Computed values

Q: What does PBEsol on HSE06 geometries give for Fe substituting for Al in corundum (alumina) (charge +2, spin 3/2, about C3 symmetry)?
A: The total spin population on the Al atoms is 0.04 electrons, the total spin population on the Fe atoms is 2.23 electrons and the total spin population on the O atoms is 0.72 electrons.